DFT results

* BaIn2As2 (P2/m), neutral barium vacancy, 1g site at (0.5, 0, 0.5), under Ba-rich conditions: r2SCAN+rVV10 unrelaxed formation energy 4.12 eV, change of net moment 0.0 μB
* indium monophosphide (InP), sulfur on the phosphorus site paired with selenium on the phosphorus site: HSE06 binding energy (positive if they attract) (S_P(+1) + Se_P(+1) → S_P–Se_P(+2)) -0.28 eV
* GaAlF6 (R-3), Si on Ga's site, in the growth that favours it most: r2SCAN with HSE06 band edges (remark: further charges may be stable) formation energy with Fermi level at valence band top (charge +1) -5.19 eV, formation energy with Fermi level at valence band top (charge 0) 2.08 eV
* full-Heusler Fe2VGa, (111)-oriented surface, terminated by half a layer of Fe, with V beneath and, on the other side, terminated by half a layer of Fe, with Ga beneath: r2SCAN mean surface energy 2.47 J/m², mean tensile surface stress averaged over directions 1.0 N/m
* caesium hexafluorozirconate (Cs2ZrF6) (P-3m1): r2SCAN with HSE06 band edges (remark: only lower bounds) p type limit above valence band 1.12 eV, n type limit below conduction band 0.37 eV
* NaUO2(BO3) (Pbcm), (010)-oriented surface, O-terminated, with U beneath, from the bulk band edges: r2SCAN electron affinity 4.71 eV
* La5Ir4Sn10 (P4/mbm), (100)-oriented surface, Sn-terminated, with La beneath: r2SCAN work function 4.06 eV
* GeIrSe (P21), fluorine on the selenium site, Wyck. 2a, frac. coords. 0.34 0.26 0.94, most defect-favoring growth limit: r2SCAN with HSE06 band edges formation energy with Fermi level at valence band top (charge +1) 1.07 eV, formation energy with Fermi level at valence band top (charge 0) 1.62 eV, formation energy with Fermi level at valence band top (charge -1) 2.28 eV
* Sc2O3, H migration by the interstitial mechanism, bixbyite, charge -1: CCSD(T) embedded in RPA+ (remark: this method missed its lab check) migration barrier (in all three dimensions) 1.64 eV
* SnSiO3 (R-3): r2SCAN+rVV10 exfoliation energy 16.8 meV/Å², exfoliation energy 32 meV/atom, layer ionisation energy 6.00 eV
* La2Pd3AuSn2 (P3m1), (10-10) surface, ending in 2 Sn over LaPd2 and, on the other side, ending in LaPdAu over LaPd2: r2SCAN mean surface energy 1.13 J/m², mean tensile surface stress averaged over directions 1.3 N/m
* strontium orthogermanate (Sr2GeO4) (P21/c), (010)-oriented surface, terminated by half a layer of Sr, with O beneath: r2SCAN empty surface states below conduction bottom 0.74 eV, tensile surface stress averaged over directions 0.5 N/m